Simulation summary

Q: What does PBE+D3(BJ) give for an yttrium-for-strontium substitution (YSr) in SrH4O3 (Pmc21) (1 in every 4 substituted)?
A: The lattice constant a is 3.627 Å, the lattice constant b is 6.084 Å, the lattice constant c is 6.730 Å, the mean distance from the doped site to its 20 nearest neighbours is 2.774 Å and the change in volume per atom is -0.571 %.

Q: What does GGA-PBE give for a cadmium-for-mercury substitution (CdHg) in potarite (HgPd) (P4/mmm) (1 in every 16 substituted)?
A: The density of states within about 0.4 eV of the Fermi level is 0.293 states/eV per atom.

Q: What does DFT-LDA give for Ni2Y2SiTe (R3m)?
A: The lowest optical phonon at the zone centre (negative if imaginary) is 108.0 cm⁻¹.

Task: estimate the DFT-LDA result for a sheet of In2SeS (P-3m1) (1 layer) (remark: doubtful).
Answer: ionization energy 6.2 eV

Task: estimate the GGA-PBEsol result for MoW (010) (Cmme) (film thickness 4.4 Å).
Answer: computed band gap 0.0 eV

Q: What does r2SCAN meta-GGA give for tetragonal ZrO2 (100) (film thickness 3.6 Å) (remark: doubtful: it includes the strain energy of another functional's geometry)?
A: The surface energy is 1.0 J/m2.
Experimentally, ZrO2 (tetragonal, P42/nmc) has a mean surface energy of 0.9 J/m² (nanostructure, surface enthalpy, nanocrystalline samples, area from XRD crystallite size, oxide melt solution calorimetry).

Task: estimate the GGA-PBE result for Ba2ZrTiO6 (P4/mmm).
Answer: lattice constant a 5.830 Å, lattice constant c 4.160 Å, density 5.986 g/cm³, mean distance to the nearest neighbour 2.206 Å and mean distance from Ba to its 12 nearest neighbours 2.924 Å

Q: What does PBE+D3(BJ) give for BAl2As2Sb (Imm2)?
A: The computed band gap is 0.8 eV.